DFT results

(10-10) Ti<sub>3</sub>Ir<sub>2</sub>NiGa<sub>3</sub> surface (space group No. 189), film thickness 12.3 Å by r2SCAN meta-GGA → DOS within ~0.2 eV of E<sub>F</sub> 0.636 states/eV per atom
Ti6Al2C (space group Fm-3m) by SevenNet-0 (machine-learned potential) → mean atomic volume 15.5 Å^3/atom
MgScCo<sub>4</sub>B<sub>4</sub> (space group No. 123) by r2SCAN meta-GGA → DOS within ~0.4 eV of E<sub>F</sub> 0.387 states/eV per atom
AuAlClBr<sub>3</sub>, I incorporated on the Br sublattice (IBr) (site 2 of 3) in a sheet, 1 out of 18 by DFT (PBEsol) (remark: doubtful) → conduction band minimum below the vacuum level 3.44 eV
CaPd2O4 (space group I41/a) by r2SCAN meta-GGA → DOS within ~0.4 eV of E<sub>F</sub> 0.716 states/eV per atom
(0001) Au<sub>2</sub>Sb surface (space group No. 194), film thickness 8.6 Å by DFT-LDA → DOS within ~0.2 eV of E<sub>F</sub> 0.385 states/eV per atom
Mg2VRh5B2 (space group P4/mbm) by r2SCAN meta-GGA → DOS within ~0.4 eV of E<sub>F</sub> 0.333 states/eV per atom, spin polarization P close to the Fermi level 31.24 %, maximum site-projected spin moment 0.695 μB
MgGa (space group No. 2), Sn incorporated on the Ga sublattice (SnGa), 1 out of 16 by HSE06 hybrid DFT → DOS within ~0.4 eV of E<sub>F</sub> 0.253 states/eV per atom
AgZnAsO4 (space group I-4) by MACE-MPA-0+D3(BJ) (machine-learned potential) → ΔE<sub>f</sub> -1.21 eV/atom
MgCd<sub>2</sub>Sn<sub>2</sub>Se<sub>5</sub> (space group No. 160) by MACE-MPA-0 (machine-learned potential) (remark: without LO-TO splitting) → highest Γ-point phonon frequency 232 cm-1
rh-indium oxide, Cu incorporated on the In sublattice (CuIn), Cu doping level: 25% by WC → total magnetization of the cell 2 μB, maximum site-projected spin moment 0.921 μB
Ti<sub>4</sub>VN<sub>4</sub> (space group No. 87) by r2SCAN meta-GGA → cell parameter a 6.564 Å, unit-cell parameter c 4.250 Å, density 5.413 g cm⁻³, mean nearest-neighbour (NN) spacing 2.028 Å, min. internuclear distance 2.025 Å
Zr<sub>2</sub>PdAl (space group No. 123) by DFT (PBEsol) → mean atomic volume 18.1 Å^3/atom
MgLi<sub>2</sub>SiSe<sub>2</sub>S<sub>2</sub> (space group No. 5) by DFT (PBEsol) → ΔE<sub>f</sub> -1.06 eV/atom
Hf4CuZn (space group P4/mcc), neutral Cu vacancy, 24-atom cell, from the pure elements by r2SCAN meta-GGA → E<sub>f</sub> 1.43 eV
Ti2MnIn (space group P4/mmm) by r2SCAN meta-GGA → DOS within ~0.4 eV of E<sub>F</sub> 0.524 states/eV per atom